Simulation summary

- atomic H on N-precovered Ru(0001) (3.9 N/nm²), cell cross-section 1.02 nm^2: rev-vdW-DF2 (remark: the search may have missed a lower arrangement of the layer) sum of net atomic Bader charges over the adsorbate -0.22 e, Δφ on adsorption -0.01 eV, ω_max of the adsorbate (harmonic) 1178 cm-1